First-principles data

## Ga4Al2P3As3 (Pm), tin atom occupying an aluminum lattice site (next to 2 As and 2 P), 1 out of 4
r²SCAN+rVV10 results
calculated widest gap in the density of states around E_F: 1.048 eV
calculated ε(lowest unoccupied) − ε(highest occupied): 0.000 eV

## SrPdAgSi2 (I-4m2)
DFT (PBEsol) results
bulk modulus B: 98 GPa

## Pd2Te3 (R-3)
hybrid DFT (HSE06) results
remark: doubtful: it includes the strain energy of another functional's geometry
formation energy per atom: -0.4 eV/atom

## Ni6In2N (Fm-3m)
DFT (r2SCAN) results
average DOS within approximately ±0.2 eV of the Fermi level: 0.580 states/eV per atom

## Ba2Se3 (I4_1md), chlorine atom occupying a selenium lattice site (5-fold site), 1 out of 18
hybrid DFT (HSE06) results
substitutional energy: -0.9 eV

## fluorite-type RaF2
hybrid DFT (HSE06) results
formation energy per atom: -3.9 eV/atom

## LaCo2Ga5 (Immm), (010) surface, 6.8 Å film
DFT (r2SCAN) results
average DOS within approximately ±0.2 eV of the Fermi level: 0.411 states/eV per atom

## (11-20)-oriented CeAl2Ge2 surface (P-3m1), 8.5 Å thick
DFT (PBEsol) results
mean nearest-neighbour (NN) spacing: 2.623 angstrom
slab thickness between the outermost nuclei: 6.729 angstrom
min. internuclear distance: 2.527 angstrom

## (100)-oriented BaMgAu2Ga surface (I-4m2), 8.9 Å thick
hybrid DFT (HSE06) results
work function Φ: 3.1 eV

## HfNb2N (P4/nmm), (100) surface, 9.7 Å film
DFT (PBEsol) results
γ_surf: 2.6 J/m^2

## ScNi6P4 (P-6m2), neutral vacancy on the phosphorus sublattice (9-fold site), 33-atom simulation cell
mTASK results
average DOS within approximately ±0.4 eV of the Fermi level: 0.466 states/eV per atom

## InGa4AlSb6 (Cm), neutral Sb vacancy (site 2 of 4), 36-atom cell
hybrid DFT (HSE06) results
calculated ε(lowest unoccupied) − ε(highest occupied): 0.000 eV